First-principles data

RPBE ΔSCF on r²SCAN+rVV10 geometries run on bare (010) surface of NiSi (space group Pnma, b < a and b < c), surface Ni atom (bonded to 4 Si, and to N of the adsorbate; 0.4 Å above the adsorbate-free surface's top heavy atom) beside reacted N2O (split into N2 (on Ni) and O (on Si)), coverage 0.89 per nm² (remark: its lab check passed, but had no case like this; the thin slab distorts; the surface is metastable, as it has a lower form; other products may be lower) finished: nickel 2p3/2 core-electron binding energy shift (ΔCEBE) from the same level in the substrate = -0.60 eV